Simulation summary

At the GGA-PBEsol level, a neutral N vacancy (site 7 of 8) in Si3Ge3N8 [Pm] (28-atom cell) (remark: doubtful) shows a net spin moment of the cell of 0.333 μB and a largest spin moment on one atom of 0.129 μB.
According to r²SCAN, a neutral N vacancy (V_N) (site 6 of 8) in GeSi₂N₄ [Pm] (supercell size: 28 atoms) (remark: doubtful) has a net spin moment of the cell of 0.499 μB and a largest spin moment on one atom of 0.152 μB.
According to GGA-PBEsol, Zn substituting for B in LiBSiO4 [I-4] (1 in 5) has a net spin moment of the cell of 1 μB and a largest spin moment on one atom of 0.126 μB.
According to AM05, a neutral Al vacancy (V_Al) in AlScInN₃ [P3m1] (supercell size: 24 atoms) (remark: doubtful: the moment doesn't fit the electron count, so bands are partly filled on this k-mesh) has a net spin moment of the cell of 1.279 μB and a largest spin moment on one atom of 0.338 μB.
According to LAK, a Ga atom occupying a Si lattice site (Ga_Si) (site 2 of 2) in MgZnSi₂O₆ [R3] (25% Ga doping) has a net spin moment of the cell of 1 μB and a largest spin moment on one atom of 0.136 μB.
According to GGA-PBEsol, a neutral Sn vacancy (V_Sn) (site 2 of 2) in ordered Sn₀.₇₅Ge₀.₂₅O₂ [Cmmm] (supercell size: 24 atoms) has a net spin moment of the cell of 3.996 μB and a largest spin moment on one atom of 0.469 μB.
According to RPBE, a neutral Al vacancy (V_Al) (site 2 of 2) in ordered In₀.₂₅Al₀.₇₅P [I-42m] (supercell size: 32 atoms) (remark: doubtful: the moment doesn't fit the electron count, so bands are partly filled on this k-mesh) has a net spin moment of the cell of 1.542 μB and a largest spin moment on one atom of 0.242 μB.
According to HSE, a Sb atom occupying a Ni lattice site (Sb_Ni) in NiAl₂O₄ [Fd-3m] (on 1 of 4 sublattice sites) has a net spin moment of the cell of 5 μB and a largest spin moment on one atom of 1.611 μB.